Formula	Case	Theory	Remark	Activation energy of the vacancy hop relative to Zr's own (barrier difference less binding) [eV]
In on Zr's site in amorphous Zr41Si11N48	mean over sites	r²SCAN	not checked against measurements; a learned potential made the glass; some hops differ from the host atom's; other atoms move most in some hops; sites were chosen for an easy hop of the host's atom	-1.46